G0W0 from r²SCAN gives Al₂₈MgO₄₂ (space group P3) a calculated lowest direct G₀W₀ quasiparticle gap including SOC of 3.36 eV and a calculated G0W0+SOC direct–fundamental gap difference of 0.02 eV.